Calculated properties

Q: What does r²SCAN give for Cs₆Zn₂O₅ (Cm)?
A: The net spin moment is 0.00 μB per atom.

Q: What does PBEsol give for HfO2: monoclinic HfO2 with 2 Ta added, and 2 Hf and 1 O removed, in charge state +2, structure de2a83?
A: The energy difference ΔE with respect to the starting configuration is -0.48 eV.